## interstitial O atom in the vicinity of the a-Al2O3/a-InGaZnO4 interface, d = 5.0 Å from interface 2 into a-Al2O3, first shell: 2 Al / 1 O (charge 0), 3 Al (charge -2)
r2SCAN results
remark: one site in one model; a metastable level in HSE06; not converged with the cell's size; the same calculation in HSE06 missed its lab check
Fermi level above the amorphous InGaZnO4 VBM at which charge states 0 and -1 have equal formation energy: 1.30 eV
Fermi level above the amorphous InGaZnO4 VBM at which charge states -1 and -2 have equal formation energy: 1.15 eV

## amorphous InZnO_x (In/Zn = 1/3), In atom (bonded to 6 O; 3.89 Å from the defect) at an O vacancy (charge +2; the missing O was bonded to 1 In and 3 Zn; nearest metals Zn at 2.1 Å, In at 2.2 Å, Zn at 2.3 Å, Zn at 2.4 Å and In at 3.4 Å)
r2SCAN results
remark: not checked against measurements; a learned potential made the glass; includes a lasting rearrangement of the glass; without the cell's charged background, about 0.2 eV higher per unit of positive charge; with the core hole its sign may differ
initial-state indium 1s core-electron binding energy minus its mean value in the film without defects: -0.22 eV
initial-state In 1s core-level binding energy shift relative to the same atom in the defect-free structure: -0.17 eV

## bare Ru(0001), benzoic acid adsorbed, 1.01 nm² cell
r²SCAN+rVV10 results
shift in the slab cell's dipole moment caused by adsorption (positive end towards vacuum counted as positive): 0.60 e Å
change in work function upon adsorption: -1.12 eV
ZPE correction to E_ads: -0.11 eV
adsorption entropy ΔS_ads at 250 °C and 1 bar, harmonic approximation: -217 J/(mol K)

## ferroelectric orthorhombic hafnium oxide, C-for-O substitution neighboring an O vacancy defect, in the lowest-lying minimum on its diffusion path
r2SCAN results
remark: a rival form or path lies close; not checked against measurements
lowest eigenvalue of the elastic dipole tensor in charge state 0 (positive for lattice expansion): -5.1 eV
middle principal value of the elastic dipole tensor Pij at q = 0 (positive = expands the crystal): 9.2 eV
largest eigenvalue of the defect force-dipole tensor at charge 0 (positive when the defect expands the lattice): 14.6 eV

## gallium arsenide (GaAs), P-for-Ga substitution, 1×10²⁰ cm⁻³ of defects in the +2 charge state, neglecting phonon-carrier scattering
PBEsol (partly with r²SCAN force constants) + T-matrix and Boltzmann transport results
remark: the same calculation in r2SCAN missed its lab check on dopants that give free carriers
lattice thermal conductivity at 300 K with defect scattering from the mass difference only: 32.9 W/m-K

## interstitial H in a non-crystalline In-Ga-Zn mixed oxide (In:Ga:Zn = 1:1:4 by moles of metal), realization no. 1 of the 156-atom cell
HISS results
remark: a learned potential made the glass; not checked against measurements
level depth EC − ε(+1/-1) with each charge at its own most stable site (charge -1 limited to the hydride form): -0.52 eV
CTL (+1/-1) depth from the CBM, most stable site at each charge: -0.25 eV

## one Mn atom on free-standing graphene with a divacancy whose 4 rim atoms are replaced by N and O in turn
RPBE on r²SCAN+rVV10 geometries results
remark: not checked against measurements; leaving the opening costs more
through-sheet diffusion barrier from where the atom lands: 0.31 eV

## bare Ir(111), C atom (bonded to 3 H and N; one of 8 alike) of intact adsorbed Zr(NMe2)4, coverage 0.98 per nm²
RPBE ΔSCF on r²SCAN+rVV10 geometries results
remark: not checked against measurements
C 1s XPS chemical shift vs. C bonded to 3 H and N in gas-phase Zr[N(CH3)2]4 (adsorbate-free surface work function added): -0.90 eV

## oxygen vacancy (V_O) in amorphous InGaZnO4 quenched at 3 K/ps, realization no. 2 of the 168-atom cell
HSE06 (relaxed in HSE06) results
remark: a learned potential made the glass; not checked against measurements; the RPA puts such levels lower in energy
CTL (+2/0) depth from the CBM, most stable site at each charge: -0.24 eV

## isolated neutral V–Kr atom pair, state: lowest found, energy reference: free atoms
scalar-relativistic LDA results
remark: not checked against measurements
E_int at R = 2 Å: 1.420 eV
E_int at R = 2.2 Å: 0.303 eV
E_int at R = 2.4 Å: -0.092 eV
E_int at R = 2.6 Å: -0.192 eV
E_int at R = 2.8 Å: -0.191 eV
E_int at R = 3 Å: -0.164 eV

## amorphous In-Ga-Zn-O (In:Ga:Zn = 5:1:6), Zn atom (neighbours O at 1.94, 1.97 and 2.07 Å; H at 1.67 Å; nearest metal Zn at 2.65 Å; 1.67 Å from the defect) at interstitial H (charge 0; as H on metal; nearest metals Zn at 1.7 Å, Zn at 1.7 Å, In at 3.0 Å, Ga at 3.3 Å and Zn at 3.7 Å)
HSE06 on r²SCAN geometries results
remark: a learned potential made the glass; the structure isn't a minimum in HSE06; this form is never the stable one in HSE06
s-like net spin within the atom's PAW radius: 0.002 electrons
p-electron spin moment of the atom within its PAW sphere: 0.024 electrons
d contribution to the atomic spin moment inside the PAW sphere: 0.052 electrons

## interstitial O in amorphous In-Ga-Zn oxide (In:Ga:Zn = 3:1:2), charge -1, with O bonded to Zn at 1.94 Å, Zn at 2.11 Å, In at 2.26 Å
r2SCAN results
remark: a learned potential made the glass
Bader charge on that O atom: -0.96 e

## Zr-doped 180° (110) domain wall (Zr on the Hf site) in the polar orthorhombic Pca2_1 phase of Hf0.5Zr0.5O2, with the tetragonal pattern reversed and the polar layers in register, cations ordered in planes that alternate along c, charge 0, defect at (0, 0, 0) of the non-polar parent's cell, one defect per 74 Å² of wall
r²SCAN on r²SCAN+rVV10 geometries results
remark: not checked against measurements
defect binding energy at the domain wall, where positive values favour binding: 0.001 eV
abs(E_domain 1 − E_domain 2) of the defect: 0.001 eV

## amorphous In-Ga-Zn-O (In:Ga:Zn = 1:2:1), O atom (bonded to 1 Ga and 2 Zn; 2.91 Å from the defect) at interstitial H (charge +1; as a hydroxyl; nearest metals Ga at 2.5 Å, Ga at 2.5 Å, In at 2.6 Å, Ga at 2.9 Å and Ga at 3.3 Å)
r2SCAN results
remark: such values missed their lab check; a learned potential made the glass
nuclear quadrupole coupling constant C_Q of ¹⁷O: 5.22 MHz
η (EFG): 0.58

## acetylacetone (enol) adsorbed on bare Si(100), with buckled dimers (p(2×2)), 0.85 intact molecules per nm²
rev-vdW-DF2//r²SCAN+rVV10 results
remark: the same calculation in r2SCAN+rVV10 missed its lab check; at best metastable, as a reacted form is lower in r2SCAN+rVV10
adsorption energy (negative if bound): -2.24 eV

## the gas-phase oxygen transfer CoCp(CO) + N2O → CoOCp(CO) + N2
r²SCAN-D4//ωB97X-D3(BJ) results
remark: the same calculation in ωB97M-V missed its lab check on activation energies; part of the path wasn't followed, so the barrier may be higher
H(TS) − H(separated reactants) at 298 K for triplet step 2 of 2: 12.9 kJ/mol

## tetragonal tin (Sn) in I4_1/amd, No. 141, slip along [10-1] on the (101) plane
r2SCAN results
remark: not checked against measurements
γus (normal relaxation only): 306 mJ/m²
fractional slip displacement at the energy maximum, relaxed only along the plane normal: 0.5
peak restoring shear stress from the GSFE curve, normal-only relaxation: 2.64 GPa

## clean (010)-oriented NiSi surface (Pnma convention, b shorter than a and c), surface Si atom (bonded to 4 Ni and Si, and to Ta of the adsorbate; level with the adsorbate-free surface's top heavy atom) beside reacted TaCl5 (split into Cl3Ta (on Ni and Si) and 2 × Cl (on Si)), at a coverage of 0.89/nm²
r²SCAN ΔSCF on r²SCAN+rVV10 geometries results
remark: its lab check passed, but had no case like this; the thin slab distorts; the surface is metastable, as it has a lower form; other products may be lower
Si 2p3/2 XPS peak position on a Fermi-referenced binding-energy scale calibrated with one measured line: 99.25 eV
Si 2p3/2 core-level shift with respect to the substrate line: -0.32 eV
initial-state contribution to the Si 2p3/2 core-level shift relative to the substrate peak: -0.32 eV
Si 2p3/2 XPS shift due to final-state effects, measured from the substrate's own peak: 0.00 eV

## an extra In atom in amorphous SiOₓ with x = 1.5, charge 0, mean over cells' lowest sites
r2SCAN results
remark: not checked against measurements; the glass is a bond-switching model
solution energy referenced to bulk In: 1.61 eV
solution energy relative to an isolated In atom: -0.78 eV

## free-standing (110)-cut membrane of rutile-structured TiO2 (P42/mnm) comprising 4 cationic layers, 2×1 cell, with 1 × (O replaced by 2 F) on each face per 38 Å² cell
HSE06 on r²SCAN+rVV10 geometries results
remark: not checked against measurements
surface formation energy (mean of both faces, relative to the crystal and free HF and H2O at 0 K): -0.1 J/m2
reaction energy relative to the bare film per O replaced by 2 F, consuming HF and releasing H2O (negative if favorable): -1.341 eV
size of the vacuum-level shift from one face to the other: 0.00 eV
ionisation potential shift relative to the clean slab (measured from the bulk valence band maximum, averaged over the two faces): 0.64 eV

## complexation equilibrium [Cu(H2O)4]⁺ + C2H2N3⁻ ⇄ [Cu(C2H2N3)(H2O)] + 3 H2O in water, ligand, in any protonation state: 1,2,3-triazole
DLPNO-CCSD(T)/CBS//B3LYP-D4 plus ωB97M-V/SMD solvation with no outer waters results
remark: the same calculation in ωB97M-V/SMD missed its lab check; the method's mean absolute error on like measurements is 9.5 log units
decadic logarithm of the complexation constant at 25 °C: 16.5

## electron-impact fragmentation of NbCl3 gas into the cation NbCl2⁺ and the atomic anion Cl⁻
PBE0-D3(BJ)//ωB97X-D3(BJ) results
remark: not checked against measurements
thermochemical threshold at 0 K: 8.82 eV

## cubic indium phosphide (InP) in F-43m, No. 216, under equibiaxial tensile strain in the (110) plane, relaxed along the normal
r2SCAN results
mean in-plane Cauchy stress at a biaxial strain of 0.8%: 1.07 GPa
mean in-plane Cauchy stress at a biaxial strain of 2%: 2.61 GPa
mean in-plane Cauchy stress at a biaxial strain of 4%: 4.96 GPa
mean in-plane Cauchy stress at a biaxial strain of 6%: 7.01 GPa
mean in-plane Cauchy stress at a biaxial strain of 8%: 8.68 GPa
mean in-plane Cauchy stress at a biaxial strain of 10%: 9.99 GPa

## H–O bond cleavage in adsorbed OH on Mo(111), leaving H* and O*
RPBE//rev-vdW-DF2 results
remark: not checked against measurements
surface reaction energy ΔE, each adsorbate in its own cell: -0.40 eV

## HCHO adsorbed on Mo/N-terminated β-Mo2N(001)
RPBE//rev-vdW-DF2 results
remark: the same calculation in rev-vdW-DF2 missed its lab check on binding energies
harmonic ΔG_ads at 200 °C, 10 Pa: -0.08 eV
harmonic ΔG_ads at 300 °C, 10 Pa: 0.19 eV
harmonic ΔG_ads at 400 °C, 10 Pa: 0.45 eV

## gas-phase reaction BiEtCl2 → BiCl2 + Et
a collision-limit estimate on ωB97M(2)//PBE0-D3(BJ) results
remark: not checked against measurements
common logarithm of an upper bound on the high-pressure-limit rate constant in s⁻¹ at 200 °C: -3.2
common logarithm of an upper bound on the high-pressure-limit rate constant in s⁻¹ at 300 °C: 0.8
common logarithm of an upper bound on the high-pressure-limit rate constant in s⁻¹ at 400 °C: 3.6

## diffusion of O toward the bulk at the Al/Ni-terminated NiAl(110) surface, most weakly bound atom of a 10.0 atoms/nm² O adlayer (7 per cell), the rest remaining adsorbed, from its most stable subsurface site within 2.15 Å of the surface to its most stable site at a depth of 2.15–4.3 Å
rev-vdW-DF2 results
remark: not checked against measurements
overall energy barrier without zero-point correction: 1.30 eV
zero-point vibrational energy (ZPVE) correction to the barrier height: -0.02 eV
pre-exponential factor at 300 °C: 4.9e+12 s⁻¹

## gas-phase reaction GeH3(NH2) → GeH2(NH2) + H
a collision-limit estimate on CCSD(T)//PBE0-D3(BJ) results
remark: not checked against measurements
common logarithm of an upper bound on the high-pressure-limit rate constant in s⁻¹ at 200 °C: -21.4
common logarithm of an upper bound on the high-pressure-limit rate constant in s⁻¹ at 300 °C: -14.7
common logarithm of an upper bound on the high-pressure-limit rate constant in s⁻¹ at 400 °C: -10.1

## Si (Fd-3m) with B on 0.781% of the Si sites (3.9×10²⁰ cm⁻³), periodic array of neutral dopants, at the undoped r2SCAN lattice, no spin-orbit coupling
HSE06 on r²SCAN geometries results
remark: not checked against measurements
distance of EF below the VB edge: 0.164 eV
Fermi level position below the conduction band minimum: 1.281 eV

## alpha-quartz silica, N-for-O substitution neighboring a H interstitial defect, charge -1, spin 1/2, about C1 symmetry, nucleus: O with 2 Si at 1.59 to 1.66 Å, 2.58 Å from the atom with the most spin
DD-PBE0 on HSE06 geometries results
remark: this charge is never the stable one
¹⁷O A_iso: -144 MHz
anisotropic ¹⁷O hyperfine coupling constant b (A∥ = a + 2b): -5.89 MHz
¹⁷O quadrupole coupling constant: -5.63 MHz
Voronoi spin population of the atom: 0.057 electrons

## bixbyite indium oxide in Ia-3, No. 206, Au-for-In substitution, indium site of S6 point symmetry, charge q = +2, scattering from mobile carriers omitted, [defect] = 1 × 10²⁶ m⁻³
PBEsol (partly with r²SCAN force constants) + T-matrix and Boltzmann transport results
remark: the same calculation in r2SCAN missed its lab check on dopants that give free carriers; the defect's scattering is probably a little low
lattice thermal conductivity at 300 K with defect scattering from force-constant changes only: 11.8 W/m-K

## bare RuAl(110) surface, C atom (bonded to 2 H, C and Ru; one of 2 alike) of intact adsorbed tricarbonyl(2,3-dimethylbutadiene)ruthenium, at a coverage of 1.00/nm²
RPBE ΔSCF on r²SCAN+rVV10 geometries results
remark: not checked against measurements; at best metastable, as a reacted form is lower
core-level C 1s binding-energy shift (relative to C bonded to 2 H, C and Ru in gaseous Ru(dmbd)(CO)3, after adding the adsorbate-free surface's work function): -1.45 eV